crystal; space group; functional; calculated E_g^SOC [eV]
Mg-Au-In compound Mg4Au5In; No. 123; r2SCAN; 0.00
cesium plutonium zirconium sulfide (Cs3Pu2ZrS6); No. 12; r2SCAN+rVV10; 0.00
hafnium titanium bismuth arsenide (HfTiBiAs); No. 187; r2SCAN; 0.00
Ti4SnC2P; P-6m2; r2SCAN; 0.00
titanium tantalum selenide (Ti2TaSe6); No. 162; r2SCAN+rVV10; 0.00
rhodium indium lead sulfide (Rh3InPbS2); No. 166; HSE06; 0.00
potassium cobalt actinium fluoride (K2Co3AcF12); No. 148; r2SCAN+U; 0.00
Ba-Bi compound Ba3Bi2; No. 122; r2SCAN+rVV10; 0.08
BaIn2GaSn; Imm2; r2SCAN; 0.00
In2SnGeP4; Fmm2; HSE06; 0.00
Ca-Mg-Pt-Zn compound Ca2MgPt3Zn4; No. 115; r2SCAN; 0.00
lanthanum tin silicide (La4Sn2Si); No. 12; r2SCAN; 0.00
sodium platinum hydride (Na3PtH4); No. 63; r2SCAN; 0.00
barium gallium bismuth arsenide (Ba2GaBiAs); No. 11; r2SCAN+rVV10; 0.00
Mg-Pd-Bi compound Mg6Pd5Bi; No. 71; r2SCAN; 0.00
V-W-Ru compound VWRu2; No. 123; r2SCAN; 0.00
Sr-Pt-Ag compound Sr5PtAg2; No. 15; r2SCAN; 0.00
La-Pt-Au-Al compound La2Pt3AuAl4; No. 115; r2SCAN; 0.00
Au2P2Se6; No. 12; HSE06; 0.00
Mg-In-Bi compound MgIn12Bi6; No. 166; r2SCAN+rVV10; 0.00
Pd2CuSn; P4/mmm; r2SCAN; 0.00
AuGeSb; No. 5; HSE06; 0.07
Tl2AgCuCl6; I4/mmm; HSE06; 0.00
LaSbTe; No. 62; HSE06; 0.13
CrFe2Pt; I4/mmm; r2SCAN; 0.00
potassium zinc uranium nitride (K4ZnU3N8); No. 166; HSE06; 2.14
C15 TaCr2; -; r2SCAN; 0.00
niobium iridium sulfide (Nb2IrS6); No. 12; r2SCAN+rVV10; 0.00
Zr-Ag-Au compound Zr2AgAu2; No. 127; r2SCAN; 0.00
PdSbAs; No. 198; HSE06; 0.00
magnesium indium arsenide (MgIn2As2); No. 194; HSE06; 0.00
Sc-Hf-Zn compound Sc3HfZn4; No. 123; r2SCAN; 0.00